Simulation summary

At the r2SCAN meta-GGA level, defect chalcopyrite ZnAl₂Se₄ shows an average linear CTE at 1000 K of 8.8 10⁻⁶/K and an average linear CTE at 1300 K of 8.9 10⁻⁶/K. At the r2SCAN meta-GGA level, 3R-MoTe₂ shows a fixed-lattice el-ph contribution to dE_g/dT at room temperature of -0.25 meV/K, an electron-phonon zero-point renormalization of the band gap (fixed lattice) of -31 meV and a constant-volume vibrational band-gap renormalisation at room temperature of -86 meV. At the r2SCAN meta-GGA level, SmOF (space group R-3m) shows a highest lattice vibrational frequency of 566 cm^-1, a frequency of the uppermost LO branch as q → 0 of 566 cm^-1, a mean vibrational frequency of 281 cm^-1, a Debye characteristic temperature from the first moment of the phonon spectrum of 539 K, a largest phonon band gap of 0 cm^-1 and a ZPE of 52.3 meV/atom. According to r2SCAN meta-GGA, HoAsS (space group No. 62) has an rms displacement of Ho along the a axis at 298 K of 0.077 Å, a √⟨u_b²⟩ of Ho at 298 K of 0.070 Å, a root mean square atomic displacement (Ho, ∥ c, 298 K) of 0.071 Å, an rms displacement of As along the a axis at 298 K of 0.080 Å, a √⟨u_b²⟩ of As at 298 K of 0.077 Å and a root mean square atomic displacement (As, ∥ c, 298 K) of 0.076 Å. According to r²SCAN with spin–orbit coupling, electron carriers in CuIn₄SbS₈ (space group No. 160) (remark: The undoped crystal's own electrons and holes change the coefficient by 10 μV/K or more up to 10¹⁹ per cm³ at 300 K, up to 10¹⁹ at 600 K and up to 10²⁰ at 900 K, and the second set's often at heavier doping and lower temperature too. Those values hang on the gap, and on giving electrons and holes the same relaxation time. r2SCAN usually makes a gap too narrow. HSE06 gives these bands a gap of 0.36 eV) has a S (900 K, doping 1e+18 cm⁻³) of -50 uV/K, a S (900 K, doping 1e+19 cm⁻³) of -55 uV/K and a S (900 K, doping 1e+20 cm⁻³) of -77 uV/K. At the r2SCAN meta-GGA level, Sr3AgBiO6 (space group R-3c) (at 300 K) shows an a-axis lattice thermal conductivity of a single 100 nm grain of 1.2 W m-1 K-1, a b-axis κ_ph within one 100 nm crystallite of 1.2 W m-1 K-1 and a c-axis κ_ph within one 100 nm crystallite of 1.7 W m-1 K-1. According to r²SCAN+rVV10, MgZnSn₂As₄ (space group No. 82) (T/K = 600) has a lattice thermal conductivity of 5.5 W m-1 K-1, an isotopically pure lattice thermal conductivity of 5.5 W m-1 K-1, a lattice thermal conductivity including grain-boundary scattering (100 nm grains) of 2.9 W m-1 K-1, a thermal diffusivity due to phonons of 3.5 mm²/s, a ρc_v of 1.56 MJ/(m³ K) and a heat-capacity-weighted anharmonic phonon linewidth as a percentage of frequency of 2.1. According to r²SCAN with spin–orbit coupling, electrons in NdSb (space group Fm-3m) (remark: The undoped crystal's own electrons and holes change the coefficient by 10 μV/K or more up to 10²⁰ per cm³ at 300 K, up to 10²¹ at 600 K and up to 10²¹ at 900 K, and the second set's often at heavier doping and lower temperature too. Those values hang on the overlap, and on giving electrons and holes the same relaxation time. r2SCAN can close a real gap. In the DFT code and without spin-orbit coupling, HSE06 gives these bands no gap) has a S (600 K, doping 1e+18 cm⁻³) of -15 uV/K, a S (600 K, doping 1e+19 cm⁻³) of -16 uV/K, a S (600 K, doping 1e+20 cm⁻³) of -17 uV/K and a S (600 K, doping 1e+21 cm⁻³) of -22 uV/K.